Computed values

formula  space group  system  theory  remark  result
K2HOCl  P2_1/m  -  MACE-MPA-0 (machine-learned potential)  -  G_Hill 8.85 GPa; E_VRH 22.94 GPa; Poisson's ratio (Voigt–Reuss–Hill average) 0.296; polycrystalline longitudinal sound velocity 3.934 km/s; transverse acoustic velocity vT in polycrystalline form 2.118 km/s; ΘD (elastic) 251.3 K
W2AuPd3  Pmm2  -  DFT-r2SCAN  -  lattice parameter a 2.769 Å; length of lattice vector b 3.999 Å; lattice parameter c 8.245 Å; density 16.07 g/cm^3; mean NN distance 2.704 Å; shortest Pd–X distance (X in the first shell) 2.688 Å
Y3ScO6  R-3  -  DFT (LDA)  doubtful: it includes the strain energy of another functional's geometry  ΔHf -3.96 eV per atom
HfZrCu  I4mm  -  PET-MAD-S 1.6 (machine-learned potential)  without LO-TO splitting  maximum zone-center phonon frequency (no LO-TO splitting) 187 cm⁻¹
stannite-type Cu2HgSiTe4  -  biaxially strained by +2% in the (110) plane  DFT-r2SCAN  without LO-TO splitting  maximum zone-center phonon frequency (no LO-TO splitting) 339 cm⁻¹
Mg3HgSe4  P-43m  -  PBEsol+D3(BJ)  -  Poisson's ratio (Voigt–Reuss–Hill average) 0.385; polycrystalline longitudinal sound velocity 3.861 km/s; transverse acoustic velocity vT in polycrystalline form 1.669 km/s; ΘD (elastic) 188.0 K
MgZnSeS  Cc  -  DFT-PBEsol  -  ΔHf -1.02 eV per atom
Zn4S3Se  P-4m2  -  DFT-PBEsol  without LO-TO splitting  maximum zone-center phonon frequency (no LO-TO splitting) 326 cm⁻¹
TiCoAg  I4mm  -  LAK  -  DOS within ~0.2 eV of EF 0.436 states/eV per atom; mean Fermi speed 2.397 10⁵ m/s
Ba3CaSe4  Pm-3m  -  DFT-PBEsol  -  atomic volume 33.1 Å³ per atom
VPt2S5Se  P3m1  -  rVV10  -  atomic volume 19.6 Å³ per atom
Sc2Ga2AlN5  R3m  -  DFT-r2SCAN  -  ΔHf -1.18 eV per atom